Computed values

With r2SCAN ΔSCF on r2SCAN+rVV10 geometries, we obtain for a surface Zn atom (bonded to 3 O, and to F of the adsorbate; level with the adsorbate-free surface's top heavy atom; Zn-O 1.93 to 2.08 Å, Zn-adsorbate F 1.94 Å) beside reacted HF (split into F (on Zn) and H (on O)) on pristine (10-10)-oriented slab of wurtzite-phase ZnO (coverage 0.75 per nm²) (remark: its lab check passed, but had no case like this; its calibration, in a metal, may not carry over; other products may be lower) a Zn 2p3/2 BE (vs. E_vac of the adsorbate-free surface, one-point calibration to experiment) of 1026.89 eV.